Calculations on the reaction Ge-Se + H2S → Ge-SH + H-Se of one molecule with one Ge-Se bond in GeSe₂ (amorphous) (one site chosen for a low-lying TS, d(Ge–Se) = 2.4 Å, ∠Ge–Se–Ge = 81°, 4 Se on the attacked Ge, 2 Ge on the leaving Se) with r2SCAN on r2SCAN+rVV10 geometries (remark: the same calculation in r2SCAN+rVV10 missed its lab check on reaction energies; a learned potential made the glass) yield a reaction energy (from the free gas and the empty glass, negative if favourable) of 0.38 eV. With DD-r2SCAN, we obtain for Sc on Hf's site next to a vacancy of O in HfZrO4 [Pc] (on the O site with 2 Hf + 1 Zr neighbours at a mean 2.11 Å, net spin 1 μB at charge 0 and 0 μB at charge -1, in a metastable form at charge -1) (remark: such values missed their lab check) a vertical emission energy if radiative (electron capture at charge 0) of 0.58 eV and a vertical photoionization energy (electron release from charge -1) of 2.37 eV. Calculations on monolayer TiOCl₂ (NbOI₂ type) (relaxed from a polar initial structure) with PBEsol (remark: not checked against measurements) yield a valence band maximum relative to the vacuum above of -7.594 eV and a conduction band minimum relative to the vacuum above of -5.615 eV. With r2SCAN+rVV10, we obtain for the etch step F2(g) → F (on a further Ge and a further Si) + F (on the site's neighbour Si), with the surface's Ge-Si parted (the first reaction of F2 near the Ge-Si dimer bond of (*Ge)(*Si)(*SiF)GeF) on F-terminated Si₀.₅Ge₀.₅(100)-(2×1) with one F per dimer atom (at a site with one Ge that starts bonded to F at 1.75, Si at 2.40, Si at 2.47 and Ge at 2.44 Å, 1.22 nm² cell) (remark: one random arrangement of the alloy) a change in the cell's outward dipole (with the products adsorbed, from the surface before the step) of -0.01 e Å. With optB88-vdW//rev-vdW-DF2, we obtain for Ru(Me-amd) adsorbed on Al/Ru-terminated RuAl(110) (Me-amd: N,N'-dimethylacetamidinate) (remark: the same calculation in rev-vdW-DF2 missed its lab check) a formation energy (against Ru(s), CH4(g), NH3(g) and H2(g)) of 4.01 eV. Calculations on hydroxylated monoclinic ZrO₂(001) with 7.5×10¹⁴ bridging OH/cm², after adsorbing 3.7×10¹⁴ HF/cm² (1.07 nm² surface cell) with RPBE//r2SCAN+rVV10 yield a shift of the vacuum level from the unmodified surface (against the potential deep in the slab) of 0.32 eV. Calculations on the hydrolytic cleavage of the Si-C bond in aqueous Si(OH)₃-CH₃ (a cluster representing a low-k OSG dielectric) (neat H₂O, direct path not via an adduct, 4 added explicit H₂O) with r2SCAN-D4/SMD//B3LYP-D4 (remark: this method missed its lab check) yield a Gibbs energy barrier at 25 °C (largest rise from the reactants or any minimum reached first) of 183.6 kJ/mol and a log10 of the Eyring rate per bond in s⁻¹ (25 °C, in pure water) of -19.4. Calculations on interstitial Fe in InAl3P4 [P-43m] (an ordered alloy) with DD-RSH-CAM (remark: a lower state may be missing; this method missed its lab check on levels) yield an emission width at 300 K (hole capture at charge +1) of 0.31 eV. Calculations on the reaction Ru(cymene)(tmm)* → Ru(tmm)* + cymene* on Ru(0001) precovered with 10.1 H per nm² (1.59 nm² cell, cymene: p-cymene, tmm: trimethylenemethane) with harmonic transition-state theory on RPBE//rev-vdW-DF2 (remark: the search may have missed a lower arrangement of the layer; any barrier to entering the layer is left out; DFT didn't follow the whole path; may be too fast, as any rise to the separated fragments isn't counted) yield a log10 of the reaction probability per collision from the gas (300 °C, if the layer doesn't block it) of -25.9. Calculations on interstitial H in amorphous In-Sn-Zn-O with an In:Sn:Zn atomic ratio of 3:1:2 (model 2 (145 atoms/cell)) with HSE06 (remark: a learned potential made the glass; not checked against measurements; the RPA puts such levels lower in energy) yield a transition level below conduction band (+1/-1, between each charge's most stable site, counting only the hydride at -1) of -1.16 eV and a transition level below conduction band (+1/-1, between each charge's most stable site) of -0.75 eV. Calculations on interstitial chlorine diffusion in AlTi₂N [P6₃/mmc] (fast-diffusion direction, parallel to the (001) plane) with r2SCAN+rVV10 + harmonic transition-state theory on rescaled r2SCAN geometries and vibrations (remark: not checked against measurements; one saddle of the network is mostly a move of host atoms, with an assumed prefactor; most of the impurity would be trapped at vacancies, so a measured diffusivity would be lower) yield a log10 of the diffusivity in m²/s (100 °C) of -26.3, a log10 of the diffusivity in m²/s (400 °C) of -17.3, a log10 of the diffusivity in m²/s (800 °C) of -13.1, an activation energy of diffusion (Arrhenius slope at 400 °C) of 1.49 eV and a log10 of the diffusion prefactor D0 in m²/s (400 °C) of -6.2. With HSE06, we obtain for Hf on Al's site next to Sc on Al's site in wurtzite AlN [P63mc] (charge 0, spin 1/2, about C1 symmetry, nucleus: Hf with 4 N at 2.02 to 2.09 Å, part of the defect, 3.02 Å from the atom with the most spin) a net spin on the atom (in its Voronoi cell) of 0.273 electrons, a net s spin on the atom (in its PAW sphere) of 0.003 electrons, a net p spin on the atom (in its PAW sphere) of 0.014 electrons and a net d spin on the atom (in its PAW sphere) of 0.146 electrons.